We ran r²SCAN shifted to the HSE06 gap on CeHf$_{3}$O$_{8}$ (space group P$\bar{1}$, triclinic) and found that its refractive index at 589 nm for light polarized at 28° to b is 2.14, its refractive index n at 52° from [100] (λ = 589 nm) is 2.19 and its refractive index (589 nm, 44° from c) is 2.21.